Task: estimate the PBE result for SnGe2N4 (Imma) (+1% biaxial strain in the (001) plane).
Answer: hole effective mass m<sub>h</sub>* harmonically averaged over directions 0.708 m₀

Q: What does PBE give for Cu3NbSe2S2 (Cmm2)?
A: The hole effective mass m<sub>h</sub>* harmonically averaged over directions is 0.690 m₀.

Q: What does rev-vdW-DF2 give for W3MoSe4Te4 (Pmm2) (-1% uniaxial strain along [001]) (remark: doubtful)?
A: The hole effective mass m<sub>h</sub>* harmonically averaged over directions is 1.117 m₀.

Task: estimate the PBEsol result for Be2YN2Cl (P-6m2) (remark: doubtful).
Answer: hole effective mass m<sub>h</sub>* harmonically averaged over directions 1.184 m₀